MgInCu3Ag in R3m by r²SCAN+SOC → calculated energy band gap 0.0 eV
CdSnGeO5 in C2/c by DFT-HSE06 → ΔHf -1.6 eV per atom
InSnI2Br in Cm by DFT-HSE06 → atomic volume 43 Å3/atom
InAl2NAs2 in I-4m2, +1% equibiaxial strain in (001) by DFT-PBEsol → atomic volume 19 Å3/atom
CuGe2Sb3 in Imm2 by DFT-HSE06 → atomic volume 28 Å3/atom
HfSn3S3Se5 in P3m1, ε = +1.5% along [11-20], all other strain components zero by HSEsol → calculated lowest direct band-gap energy E_dir 1.497 eV
V2SiSb3 in P-4m2 by DFT-HSE06 → calculated energy band gap 0.0 eV
GaHBr in Immm by PET-MAD-S 1.6 (machine-learned potential) → atomic volume 26 Å3/atom
LiAlSe2O8 in C2/m by DFT-PBEsol → static relative permittivity 11
GeSi3 in P-4m2, +0.75% biaxial strain in the (001) plane by GFN1-xTB (tight binding) → atomic volume 23 Å3/atom
Nb6Ga2C in P4/mmm by MACE-MPA-0 (machine-learned potential) → ΔHf -0.3 eV per atom
KAuP2 in Cm by DFT-HSE06 → calculated lowest direct band-gap energy E_dir 1.724 eV
palmierite-type strontium orthovanadate, -3% equibiaxial strain in (10-10) by DFT-r2SCAN → out-of-plane strain ε⊥ for the (10-10) orientation 3.191 %
Cd3Be2SSe4 in R3m by SevenNet-l3i5 (machine-learned potential) → bulk modulus B 48 GPa
Li2CdSiSe2STe in Cm, +1.6% equibiaxial strain in (001) by DFT-r2SCAN → maximum distance from Te to its first-shell neighbors 2.849 Å, out-of-plane strain ε⊥ for the (001) orientation -1.991 %
Sr2Pt2Si5Ge in Amm2 by DFT-HSE06 → N(E) within ~0.4 eV of EF 0.254 states/eV per atom, mixing energy relative to SrPtGe3 and SrPtSi3 in the I4mm structure 0.661 meV atom⁻¹
PbSe2 (lead diselenide) in I4/mcm, ε = +1.5% along [100], all other strain components zero by sX-LDA → ΔE vs. the undeformed cell 1.311 meV atom⁻¹, applied uniaxial stress (σ > 0 for tension) 1.143 GPa
InSbS4 in P2/m, uniaxial strain ε = -1.5% along [010] by HSE06+D3 → lowest zone-center optical phonon frequency (negative if imaginary) 72.79 cm⁻¹
Sr2LaRuO6 in R-3 by GAM (remark: not the ground state) → magnetic moment 0.3 μB/atom
Sc2ZnGeO6 in R-3 by DFT-HSE06 → atomic volume 11 Å3/atom
LiBeAs in P63/mmc by HSE03 → calculated energy band gap 0.0 eV
InGa3AlN5 in R3m, -1.6% equibiaxial strain in (0001) by DFT-r2SCAN → atomic volume 12 Å3/atom
Pb2TeSe4S2 in C2 by DFT-HSE06 → calculated energy band gap 0.0 eV
Ni2CuAl in Fmmm by DFT-PBEsol → atomic volume 11 Å3/atom
LuIn2Al in P4/mmm by DFT-PBEsol → lowest zone-center optical phonon frequency (negative if imaginary) 95.42 cm⁻¹, basal-plane resistivity due to electron-phonon scattering at 300 K 10.76 μΩ·cm, c-axis electron-phonon resistivity at 300 K 12.61 μΩ·cm, electron-phonon coupling strength λ 0.421, electronic MFP λe (T = 300 K) 10.68 nm
CrGa2S4 in P-3m1 by LDA+U → N(E) within ~0.2 eV of EF 0.465 states/eV per atom, spin polarization near EF 79.02 %, maximum site-projected spin moment 3.673 μ_B
Au3Ni in P63/mmc by DFT-r2SCAN → basal-plane resistivity due to electron-phonon scattering at 300 K 5.478 μΩ·cm, c-axis electron-phonon resistivity at 300 K 6.276 μΩ·cm, electron-phonon coupling strength λ 0.153, electronic MFP λe (T = 300 K) 18.39 nm
Cs2ThBr5I in I4mm, uniaxial strain ε = -0.8% along [100] by DFT-PBEsol → atomic volume 40 Å3/atom
Ga3AlAs2Sb2 in R3m by DFT-r2SCAN → elastic tensor component C44 33.90 GPa, ν (Hill average) 0.245, Vickers hardness predicted by an empirical model 5.604 GPa, isotropic aggregate VP 4.671 km/s, transverse sound velocity vt of the polycrystalline aggregate 2.714 km/s, Debye temperature (elastic) 302.9 K
WRh3 in P63/mmc by rev-vdW-DF2 (remark: doubtful: it includes the strain energy of another functional's geometry) → ΔHf -0.3 eV per atom
Ni2GeO4 in Fd-3m, at 8 GPa by DFT-HSE06 → magnetic moment 0.6 μB/atom
TiRuAl in P-62m by DFT (LDA) → calculated energy band gap 0.0 eV